Calculated properties

r²SCAN+rVV10 predicts that La3AlCl2 (space group P4/mmm) has a net spin moment of 0.10 μB/atom.